DFT results

formula & symmetry & system & theory & remark & result & measured \\
\hline
cesium hexafluorobromate & R$\bar{3}$m & +1.5% biaxial strain in the (11-20) plane & HISS+SOC & - & calculated energy band gap 5.66 eV & - \\
Ag2CuIn & I4/mmm & - & LDA & doubtful: it includes the strain energy of another functional's geometry & formation energy 0.02 eV per atom & - \\
cubic zirconium(IV) nitride & - & +1% biaxial strain in the (110) plane & r²SCAN+D3(BJ) & - & calculated direct band gap 0.971 eV & unstrained Zr3N4 (cubic Th3P4 type, I-43d): band gap 1.6 eV (direct; spectroscopy combined with theory, soft X-ray spectroscopy) \\
ordered InP$_{0.2}$Sb$_{0.8}$ & I$\bar{4}$ & - & PET-OMat-S+D3(BJ) (machine-learned potential) & - & atomic volume 32.9 Å3/atom & - \\